First-principles data

Compound  Symmetry  Method  Formation energy [eV/atom]  lab value
InAlPAs  I212121  DFT (PBE)  -0.39  -
lithium carbonate (Li2CO3)  C2/m  PBE+D4  -1.84  Li2CO3 (monoclinic, C2/c): formation enthalpy = -1215.5 kJ/mol (298 K)